Computed values

## Mg3Fe on amorphous HfSiO4
r2SCAN results
remark: a learned potential made the glass
separated-electrode WF: 3.389 eV

## crystalline Re electrode on a-ZrO2, with 7 interfacial O atoms per nm²
r2SCAN results
remark: a learned potential made the glass
separated-electrode WF: 5.710 eV
work of separation with slabs frozen at the interface geometry: 1.969 J/m2

## BiSn electrode on a-Al2O3
r2SCAN results
remark: a learned potential made the glass
separated-electrode WF: 4.100 eV
work of separation with slabs frozen at the interface geometry: 0.341 J/m2

## Ti3Ca electrode on a-HfO2
r2SCAN results
remark: a learned potential made the glass
separated-electrode WF: 2.990 eV
work of separation with slabs frozen at the interface geometry: 3.495 J/m2

## largely disordered LaSr on amorphous Al2O3 with 7 O/nm² between them
r2SCAN results
remark: a learned potential made the glass
separated-electrode WF: 2.901 eV

## Y electrode on a-HfSiO4
r2SCAN results
remark: a learned potential made the glass
separated-electrode WF: 2.891 eV

## crystalline Ti3Pt on amorphous HfSiO4
r2SCAN results
remark: a learned potential made the glass
separated-electrode WF: 3.725 eV
work of separation with slabs frozen at the interface geometry: 3.511 J/m2

## Nb3Hf electrode on a-HfO2
r2SCAN results
remark: a learned potential made the glass
separated-electrode WF: 3.669 eV
work of separation with slabs frozen at the interface geometry: 3.702 J/m2